Calculations on the (001) face of IrPTe [P213, No. 198] (d_slab = 12.0 Å) with r2SCAN yield a surface energy per unit area of 1.2 J/m². Calculations on the (100) surface of Ag2SbS3 [Imm2] (9.2 Å film) with LDA (remark: doubtful: it includes the strain energy of another functional's geometry) yield a surface energy per unit area of 0.3 J/m². With r2SCAN, we obtain for the (110) surface of WMnFeAl [F-43m] (4.1 Å film) (remark: doubtful) a surface energy per unit area of 2.4 J/m². With SevenNet-l3i5 (machine-learned potential), we obtain for the (10-10) face of CaMgCu [P-62m, No. 189] (d_slab = 6.5 Å) a surface energy per unit area of 0.5 J/m². Calculations on the (110) face of HgTl [Pm-3m, No. 221] (d_slab = 13.3 Å) with LDA (VWN) (remark: doubtful: it includes the strain energy of another functional's geometry) yield a surface energy per unit area of 0.4 J/m². Calculations on the (001) face of BaIrAs2 [Cmcm, No. 63] (d_slab = 6.8 Å) with PET-OMAD-S (machine-learned potential) yield a surface energy per unit area of 0.7 J/m². With HISS, we obtain for the (100) face of CdHg4SeTe4 [Imm2, No. 44] (d_slab = 9.1 Å) (remark: doubtful: it includes the strain energy of another functional's geometry) a surface energy per unit area of 0.2 J/m². With SevenNet-l3i5 (machine-learned potential), we obtain for the (001) face of Sr2P [Fd-3m, No. 227] (d_slab = 6.2 Å) a surface energy per unit area of 0.4 J/m². Calculations on the (010) surface of Hf2Se3 [P21/m] (3.7 Å film) with r2SCAN yield a surface energy per unit area of 0.6 J/m². With vdW-DF, we obtain for the (010) face of SrMgZn2F8 [Cmmm, No. 65] (d_slab = 10.6 Å) (remark: doubtful: it includes the strain energy of another functional's geometry) a surface energy per unit area of 0.6 J/m². Calculations on the (010) face of AuGaTe3 [P-1, No. 2] (d_slab = 12.8 Å) with HSEsol (remark: doubtful: it includes the strain energy of another functional's geometry) yield a surface energy per unit area of 0.2 J/m². Calculations on the (100) face of Cs2PdTe2 [Immm, No. 71] (d_slab = 8.1 Å) with LDA (remark: doubtful: it includes the strain energy of another functional's geometry) yield a surface energy per unit area of 0.5 J/m².